Si7C [P-43m], P substituting for Si (next to 1 C), 1 in 28; rSCAN (remark: doubtful: it includes the strain energy of another functional's geometry); substitution energy: 0.3 eV
titanium platinum nickel silicide Ti2PtNiSi2 [Pmc2_1, no. 26]; PBE; enthalpy of formation: -0.9 eV/atom
chalcopyrite ZnSnP2 [I-42d], (110) surface, 6.0 Å film; HSE06@PBE; computed band-gap energy: 0.7 eV [experiment: bulk ZnSnP2 (I-42d): band gap = 1.66 eV (298 K, direct)]
TaNbN2 [Pmm2], neutral Ta vacancy, 32-atom cell, from the pure elements; MACE-MPA-0 (machine-learned potential); ΔE_f: 2.2 eV
Cd2SeTe [P4/nmm], (100) surface, 8.3 Å film; PBEsol; surface energy: 0.2 J/m^2
cesium cadmium mercury bromide Cs2CdHgBr6 [P-3m1, no. 164]; PET-MAD-S 1.6 (machine-learned potential); enthalpy of formation: -1.5 eV/atom
PbSnSe2 [R-3m], Ga substituting for Sn, 1 in 7; PBE (remark: doubtful); substitution energy: 0.2 eV
BiSbI6 [R3, no. 146], isolated sheet, 1 layer; PET-OMat-S+D3(BJ) (machine-learned potential); cleaving energy: 0.2 J/m^2